DFT results

compound & space group & method & remark & electron effective mass [m₀] \\
\hline
RbLiCdTe$_2$ & No. 119 & r²SCAN & - & 0.19 \\
Sr$_2$SiO$_4$ & No. 70 & r2SCAN+D4 & - & 0.43 \\
LaYSe$_4$ & No. 12 & WC & - & 0.42 \\
Mo$_3$S$_5$Se & No. 146 & r2SCAN+rVV10 & - & 0.74 \\
LiTlS & No. 156 & LDA & - & 0.45 \\
Rb$_4$Al$_3$GaSi$_2$Ge$_2$ & No. 44 & r²SCAN & doubtful & 0.26 \\
K$_2$Li$_4$PSb & No. 25 & optPBE-vdW & - & 0.27 \\
Ca$_6$SnO$_8$ & No. 225 & PBEsol & - & 0.41 \\
Ga$_2$Al$_4$AsSb$_5$ & No. 156 & r²SCAN & - & 0.10 \\
LiSr$_2$AgP$_2$ & No. 187 & HSE06 & - & 0.40 \\
MgCdZn$_2$S$_4$ & No. 82 & PBEsol & - & 0.18 \\
Na$_2$CsNbO$_4$ & No. 121 & HSE06 & - & 0.61 \\
CdSiS$_3$ & No. 148 & PBEsol+D3(BJ) & - & 0.48 \\
Na$_2$CdSnSeS$_3$ & No. 1 & r²SCAN & - & 0.31 \\
Li$_2$MgCdN$_2$ & No. 160 & r²SCAN & - & 0.16 \\
BaCaMo2O8 & I-4 & WC & - & 2.33 \\
Ba$_2$GaTaO$_6$ & No. 225 & AK13 & doubtful & 1.51 \\
PbCd2Hg2Se5 & I-4m2 & r²SCAN & - & 0.14 \\
BiGaO$_3$ & No. 8 & r2SCAN+D4 & - & 0.38 \\
CaMg3H4N4 & P2 & r²SCAN & - & 0.32 \\
Cu2HgIn2Se4S & Cm & HSE06 & - & 0.07 \\
Ag$_2$AlAsS$_4$ & No. 1 & LDA & - & 0.45 \\
Mg6S5Se & P-3m1 & r2SCAN+SOC & - & 0.34 \\
Y$_2$WN$_4$ & No. 70 & TASK & - & 0.41 \\
NbOFBr$_2$ & No. 5 & rVV10 & - & 4.82 \\
CaPb2Te3 & Immm & HLE17 & - & 0.20 \\
Zn$_3$WN$_4$ & No. 121 & r2SCAN+D3(BJ)+SOC & - & 0.67 \\
YSi2NbO8 & I-4m2 & r²SCAN & - & 2.39 \\
Rb$_3$AuCl$_2$ & No. 139 & r²SCAN & - & 0.49 \\
InAlMo$_2$O$_8$ & No. 164 & r²SCAN & doubtful & 2.33 \\
RbSnInF$_6$ & No. 1 & PBEsol & - & 1.07 \\
HfSn2S3Se3 & P3m1 & HSE06+D3(BJ) & - & 0.45 \\